First-principles data

1. monoclinic hafnium dioxide (P21/c), complex formed by a S dopant on an O site and a Ba dopant on a Hf site (S_O–Ba_Hf), S = 1/2 center of charge -1 and roughly C1 symmetry, on the O site coordinated by 3 Hf at 2.08 Å on average: r2SCAN on HSE06 geometries (remark: this charge is never the stable one) total spin population on the Ba atoms 0.03 electrons, total spin population on the Hf atoms 0.00 electrons, total spin population on the O atoms 0.42 electrons, total spin population on the S atoms 0.55 electrons